DFT results

tau-AlMn (P4/mmm), Fe dopant on a Mn site, 1/16 substitution by HSE06 (remark: doubtful) -> net spin moment of the cell 57.18 μB